Computed values

When an As dangling bond with one As, one Ga and one In back-bond near the Al$_{2}$O$_{3}$/As-terminated In$_{0.5}$Ga$_{0.5}$As(001) interface (1.3 Å into the In0.5Ga0.5As from interface 1, the upper As-terminated (001) face of In0.5Ga0.5As against Al2O3, total charge 0, reaction: As• + H2O → As-OH + H) is calculated with r2SCAN+rVV10 + transition-state theory with a kT/h prefactor (remark: one path at one site in one model; the released atom ends up bonded, not free; an end point may not be fully relaxed; more than one step, with one saddle converged; not checked against measurements), the log10 of the backward rate constant in s⁻¹, including ZPE correction, at 125 °C is 9.6 and the log10 of the backward rate constant in s⁻¹, including ZPE correction, at 400 °C is 11.2. When oxygen vacancy (V_O) close to the interface between amorphous HfO$_{2}$ and amorphous In$_{3}$GaZn$_{2}$O$_{8}$ (2.9 Å into the amorphous In3GaZn2O8 from interface 1, total charge 0, reaction: the O vacancy + H2 → 2 H on its cations) is calculated with HISS + transition-state theory with a kT/h prefactor (remark: one path at one site in one model; not checked against measurements), the log10 of the backward rate constant in s⁻¹, including ZPE correction, at 125 °C is -4.2 and the log10 of the backward rate constant in s⁻¹, including ZPE correction, at 400 °C is 3.0. We ran r2SCAN+rVV10 + transition-state theory with a kT/h prefactor on a Si dangling bond (backed by two Si and one Ge, a centre of the Pb family) near the interface of SiO2 on Si0.75Ge0.25(001) strained to Si (0.9 Å into the Si0.75Ge0.25 from interface 1, total charge 0, reaction: Si-H + H2O → Si-OH + H2) (remark: one path at one site in one model; an end point may not be fully relaxed; not checked against measurements) and found that its log10 of the backward rate constant in s⁻¹, including ZPE correction, at 125 °C is -9.6 and its log10 of the backward rate constant in s⁻¹, including ZPE correction, at 400 °C is -0.2. When a regular Zn-O bond near the interface of amorphous Al2O3 on amorphous InGaZn4O7 (0.2 Å into the amorphous Al2O3 from interface 1, total charge 0, reaction: among the atoms of Zn-O + HF, a step that breaks Zn-O, O-H, O-Al, Al-O, Al-O, Al-O, Al-O and F-H and forms Ga-O, O-Al, O-Al, O-Al, Al-O, Al-F, Al-O, Al-O, Al-O, Al-F, Al-O and O-H) is calculated with HSE06 + transition-state theory with a kT/h prefactor (remark: one path at one site in one model; a more direct path may be much lower; an end point may not be fully relaxed; may include a change elsewhere in the stack; more than one step, with one saddle converged; the products have a lower arrangement; not checked against measurements), the log10 of the backward rate constant in s⁻¹, including ZPE correction, at 125 °C is 1.9 and the log10 of the backward rate constant in s⁻¹, including ZPE correction, at 400 °C is 6.6.